Calculated properties

DD-r²SCANH run on TlIn4I5 (Immm) finished: calculated Eg = 1.7 eV
vdW-DF3-opt1 run on RuCuNiPt (Pmmm, no. 47) finished: density of states N(E) averaged over approximately EF ± 0.4 eV = 1.499 states/eV per atom
r2SCAN run on GaB3Sb2As2 (Cm), +1% uniaxial strain along [010] finished: cell parameter a = 12.21 Å, unit-cell parameter b = 3.719 Å, unit-cell edge length c = 6.497 Å, ρ_calc = 5.661 g/cm3, average nearest-neighbour interatomic distance = 2.196 Å, shortest B nearest-neighbour distance = 2.104 Å
MS1 run on IrRbNaKH6 (F-43m, no. 216) finished: electron effective mass m* = 0.49 m_0
PET-OMAD-S (machine-learned potential) run on Sc2AlGaN4 (C2/m), +1.2% biaxial strain in the (001) plane finished: energy relative to the unstrained structure = 3.113 meV atom⁻¹, ⟨σ∥⟩ (tension positive) = 4.103 GPa
r2SCAN run on HfZr3N2 (Amm2) finished: density of states N(E) averaged over approximately EF ± 0.2 eV = 0.425 states/eV per atom
PBEsol run on Sc3TaO (Pm-3m) finished: electron-phonon resistivity at 300 K = 59 μΩ-cm
HSE06 run on In2C3N6 (C2/m), +1.5% uniaxial strain along [100] finished: calculated minimum direct energy gap = 2.839 eV
optB88-vdW run on Ca2IrCuN2 (Pmmm) (remark: without LO-TO splitting) finished: highest optical phonon frequency at Γ = 943 cm⁻¹
rVV10 run on ordered CrS1.5Se0.5 (P3m1, no. 156), pressure: 6 GPa (remark: without LO-TO splitting) finished: highest optical phonon frequency at Γ = 491 cm⁻¹
r2SCAN run on SnTiHf2C4 (P3m1, no. 156) finished: formation enthalpy = -0.2 eV per atom
PBEsol run on B4P2AsSb (R3m, no. 160) finished: Debye temperature from elastic wave velocities = 711.9 K
PET-OMat-S (machine-learned potential) run on HfZr5Rh4Cu2 (I4mm), +4.5% biaxial strain in the (110) plane finished: lowest Γ-point phonon frequency excluding acoustic modes (imaginary reported as negative) = 25.42 cm⁻¹
PET-MAD-S 1.6+D3(BJ) (machine-learned potential) run on ordered Ba0.5Sr0.5SO4 (R-3, no. 148), pressure: 10 GPa finished: cell volume per atom = 12 Å³ per atom
PET-OMat-S (machine-learned potential) run on CoMnZrGe (F-43m, no. 216), using the TiMnCoGe cell parameters finished: lowest Γ-point phonon frequency excluding acoustic modes (imaginary reported as negative) = 243.5 cm⁻¹
r2SCAN run on ordered W0.375Mo0.625 (P4mm, no. 99) finished: electron-phonon resistivity at 300 K = 6 μΩ-cm
PBEsol run on Sc2MnRu2Sn (P-3m1) finished: bulk modulus B0 = 147 GPa
r²SCAN+rVV10 run on LaRhGa (C2/m) finished: cell volume per atom = 21 Å³ per atom
r2SCAN run on ordered Hf0.5Ti0.5Zn (Fm-3m, no. 225) finished: electron-phonon resistivity at 300 K = 23 μΩ-cm
r2SCAN run on ordered Ge0.625Si0.375 (P-43m, no. 215) finished: formation enthalpy = 0.0 eV per atom
r²SCAN+rVV10 run on SnRuMn2Sc2 (C2/m, no. 12) finished: density of states N(E) averaged over approximately EF ± 0.4 eV = 0.635 states/eV per atom, spin polarisation near the Fermi level = -27.06 %, maximum local spin moment = 3.838 μ_B
OFR2 run on Fe2SrO6 (P-31m, no. 162), using the SrRu2O6 cell parameters finished: maximum local spin moment = 2.360 μ_B
evGW0@r²SCAN run on Mg3STe2 (Imm2, no. 44) finished: calculated minimum direct energy gap = 3.809 eV
r2SCAN run on SnAlPt (F-43m, no. 216) finished: electron-phonon resistivity at 300 K = 9 μΩ-cm